First-principles data

HSE06 ΔSCF on r²SCAN+rVV10 geometries run on amorphous InGaZnO4 with 6.9 OH per nm², surface O atom (bonded to 2 H and In; donating an H bond to Cl, donating an H bond to O; 0.3 Å above the adsorbate-free surface's top heavy atom) beside intact adsorbed ZrCl4, coverage 0.86 per nm² (remark: its lab check passed, but had no case like this; one small patch, and a learned potential made the glass; the surface is metastable, as it has a lower form; a bond of the surface opens) finished: core-level O 1s binding energy (from the vacuum level of the adsorbate-free surface, calibrated to one measured line) = 537.81 eV, core-level O 1s binding-energy shift (relative to the substrate's own line) = 3.27 eV